BaCo4O7 (space group P6_3/m) by HSE06 (remark: not the ground state) -> net magnetization 0.67 Bohr magnetons per atom
Co3Fe5 (space group Pmm2) by PBEsol (remark: doubtful: it relaxed to a cell whose proportions differ from the given one's by over 8%) -> net magnetization 0.51 Bohr magnetons per atom
Mn2GeCl6 (space group C2/m) by HISS -> net magnetization 1.11 Bohr magnetons per atom
WCoPt2 (space group I4/mmm), alternating spin-up and spin-down (110) planes by PBEsol -> net magnetization 0.00 Bohr magnetons per atom
HfCo5 (space group F-43m) by PBEsol -> net magnetization 1.09 Bohr magnetons per atom
MnCo3Pd (space group Imm2) by HISS (remark: doubtful: the result may owe much to the strain of another method's geometry) -> net magnetization 1.98 Bohr magnetons per atom
Fe5Pt4Mn (space group P4/mmm) by BEEF-vdW -> net magnetization 1.86 Bohr magnetons per atom
Co3Ni2Cu (space group P3m1) by PBEsol -> net magnetization 1.01 Bohr magnetons per atom
MgNbCo2 (space group Fm-3m) by WC -> net magnetization 0.24 Bohr magnetons per atom
Cu4CoSi2S7 (space group C2) by r2SCAN (remark: not the ground state) -> net magnetization 0.21 Bohr magnetons per atom
MoPd3 (space group Pm-3m) by HSE06 -> net magnetization 0.00 Bohr magnetons per atom
CoSnO3 (space group R-3), -3% strain applied along the [0001] axis by TPSS -> net magnetization 0.60 Bohr magnetons per atom